Computed values

| Compound | System | Theory | Remark | Result |
|---|---|---|---|---|
| bare amorphous Al2O3 | one impact of a neutral 25 eV Ar atom, incident along the normal, on a line that passes 0.83 Å from O 1.5 Å below the top and 1.21 Å from Al 1.9 Å below the top, slab at 0 K, depths below the host's highest atom, negative above it | r²SCAN molecular dynamics | one trajectory, not a mean; a learned potential made the glass | substrate kinetic energy Ek at 248.6 fs 6.81 eV |
| structurally reorganized variant of NH2- and NH-bearing amorphous Si3N4 | one impact of a neutral 25 eV H atom, normal impact, aimed 0.1 Å from the top Si atom, perpendicular distances of the path 0.60 Å to H 0.7 Å above the top and 0.66 Å to N level with the top, slab temperature 0 K, depth zero at the host's highest atom, positive into the slab, negative above | r²SCAN molecular dynamics | one trajectory, not a mean; a learned potential made the glass | substrate kinetic energy Ek at 5.9 fs 1.83 eV; substrate kinetic energy Ek at 7 fs 1.41 eV; substrate kinetic energy Ek at 11.2 fs 1.97 eV; substrate kinetic energy Ek at 15.5 fs 2.21 eV; substrate kinetic energy Ek at 15.7 fs 2.62 eV; substrate kinetic energy Ek at 18.1 fs 3.46 eV |
| bare (100)-oriented TiN surface | one impact of a neutral 35 eV Ar atom, perpendicular incidence, nominal impact point 0.1 Å from the midpoint of the top layer's widest interatomic gap, incidence axis 1.40 and 1.58 Å from N atoms in that layer, Ts = 0 K, depth zero at the host's topmost atom and increasing into the bulk | r²SCAN molecular dynamics | one trajectory, not a mean | substrate kinetic energy Ek at 234.7 fs 9.34 eV |
| bare W(100) surface | one impact of a neutral 25 eV He atom, incident at 90° to the surface plane, undeflected path 1.45 and 1.35 Å from W atoms at the top and 1.5 Å below it, respectively, target temperature 0 K, depth increasing inward from the highest host atom | r²SCAN molecular dynamics | the total energy wasn't well conserved; one trajectory, not a mean | substrate kinetic energy Ek at 409.5 fs 5.20 eV |
| initially clean buckled-dimer Si(100)-p(2×2) with 13.5 F atoms added per nm² | one impact of a neutral 15 eV Ar atom, normally incident, aim offset 0.1 Å from the highest Si atom, line passing F (0.8 Å above the top) at 1.30 Å and F (0.6 Å above the top) at 1.50 Å, slab 0 K, depth origin at the host's highest atom, increasing downward, negative above | r²SCAN molecular dynamics | the total energy wasn't well conserved; one trajectory, not a mean | substrate kinetic energy Ek at 75.4 fs 4.79 eV; substrate kinetic energy Ek at 96.4 fs 5.00 eV; substrate kinetic energy Ek at 117.4 fs 4.96 eV; substrate kinetic energy Ek at 158.2 fs 4.61 eV; substrate kinetic energy Ek at 280.3 fs 5.74 eV |
| single-layer WSe2 nanosheet | one impact of a neutral 25 eV Ar atom, perpendicular incidence, nominal impact point 0.1 Å from the midpoint of the top layer's widest interatomic gap, incidence axis 1.81 and 1.94 Å from Se atoms in that layer, Ts = 0 K, depth zero at the host's topmost atom and increasing into the bulk | r²SCAN molecular dynamics | one trajectory, not a mean | substrate kinetic energy Ek at 38.2 fs 4.91 eV; substrate kinetic energy Ek at 81.4 fs 8.84 eV; substrate kinetic energy Ek at 114.5 fs 3.79 eV; substrate kinetic energy Ek at 135.7 fs 3.37 eV; substrate kinetic energy Ek at 165.3 fs 8.29 eV; substrate kinetic energy Ek at 178.7 fs 10.00 eV |
| clean Ge(100) surface with the p(2×2) buckled-dimer reconstruction | one impact of a neutral 50 eV Ar atom, normally incident on a substrate at 0 K, aimed 0.1 Å off the outermost germanium atom, along a line 0.10 Å from top-layer germanium and 1.87 Å from germanium 1.6 Å beneath the top, depths from the outermost substrate atom, negative on the vacuum side | r²SCAN molecular dynamics | one trajectory, not a mean | substrate kinetic energy Ek at 33.7 fs 42.28 eV; substrate kinetic energy Ek at 47.5 fs 40.98 eV; substrate kinetic energy Ek at 62 fs 32.21 eV; substrate kinetic energy Ek at 102.4 fs 31.50 eV; substrate kinetic energy Ek at 434.3 fs 3.86 eV |
| a-SiO2 with 1.4 free OH/nm² | one impact of a neutral 5 eV F atom, incident along the normal, aimed at a point 0.1 Å from the highest Si atom, on a line that passes 1.28 Å from O at the top and 1.96 Å from H 0.1 Å above the top, slab at 0 K, depths below the host's highest atom, negative above it | r²SCAN molecular dynamics | the total energy wasn't well conserved; one trajectory, not a mean; a learned potential made the glass | substrate kinetic energy Ek at 85 fs 2.71 eV; substrate kinetic energy Ek at 125.5 fs 2.50 eV; substrate kinetic energy Ek at 184.7 fs 2.74 eV; substrate kinetic energy Ek at 263.8 fs 3.11 eV; substrate kinetic energy Ek at 304.3 fs 2.56 eV; substrate kinetic energy Ek at 385.3 fs 2.11 eV |
| adsorbate-free Si0.5Ge0.5(100) with p(2×2) dimer buckling | one impact of a neutral 15 eV Ar atom, incident along the normal, aimed at a point 0.1 Å from the highest atom, which is Ge, on a line that passes 0.09 Å from Ge at the top and 1.84 Å from Ge 1.7 Å below the top, slab at 0 K, depths below the host's highest atom, negative above it | r²SCAN molecular dynamics | one trajectory, not a mean | substrate kinetic energy Ek at 78.2 fs 10.47 eV; substrate kinetic energy Ek at 119.7 fs 6.07 eV; substrate kinetic energy Ek at 539.7 fs 2.77 eV |
| single-layer WS2 nanosheet | one impact of a neutral 25 eV Ar atom, normal incidence, on a line 1.08 Å from S at the top and 1.12 Å from W 1.6 Å below the top, slab at 0 K, depth measured down from the highest host atom, negative above it | r²SCAN molecular dynamics | one trajectory, not a mean | substrate kinetic energy Ek at 1.2 fs 0.00 eV; substrate kinetic energy Ek at 7.1 fs 0.00 eV; substrate kinetic energy Ek at 13 fs 0.01 eV; substrate kinetic energy Ek at 19.2 fs 0.28 eV; substrate kinetic energy Ek at 26.5 fs 2.70 eV; substrate kinetic energy Ek at 39.2 fs 3.88 eV |